Calculated properties

crystal  symmetry  case  method  result
Y3Pt2Ge3  Cmcm  -  r2SCAN  theoretical density 8.89 g/cm^3; signed distance to the hull of all other phases (positive above) -6 meV per atom; cohesive energy 5.60 eV/atom; DOS at the Fermi level 0.24 per eV per atom
Co3NiSi8  Pm-3m  -  revTPSS  theoretical density 5.10 g/cm^3; DOS at the Fermi level 0.27 per eV per atom
Nb4SiC2  Cmcm  -  r2SCAN  elongation of the equilibrium crystal shape 1.16; equilibrium morphology flatness 1.033; dominant facet family's share of the equilibrium crystal shape (ECS) area 55 %; average surface energy of the equilibrium crystal shape 2.20 J/m^2; formation energy ΔE_f for a 5 nm crystallite -0.412 eV/atom; ECS sphericity 0.89
Gd2ReO5  P4/n  -  r2SCAN  maximum local magnetic moment 6.85 Bohr magnetons; magnetisation μ_0M 0.00 T; energy of the lowest non-ferromagnetic order relative to the ferromagnetic state -2 meV per magnetic atom
BaLaO  P4/nmm  -  PBEsol  calculated energy gap 0.00 eV
Lu2MnCo2  Immm  -  r2SCAN  bulk elastic modulus 92 GPa
Nb3Ir  Pm-3n  -  r²SCAN+rVV10  bulk elastic modulus 239 GPa
NiGaO3  P-1  -  r²SCAN+U  calculated band gap after filling with lithium 0.00 eV
YPt2B  P6222  (11-20) surface  r2SCAN  work function φ 3.96 eV
Zr2Ta3Ga2Ge2  P21/c  -  r2SCAN  formation energy per atom -0.65 eV/atom
SrLaMgTaO6  Pc  -  r2SCAN  formation energy per atom -3.42 eV/atom
Mn5Fe  P-3m1  -  r2SCAN  net spin moment 0.37 μB per atom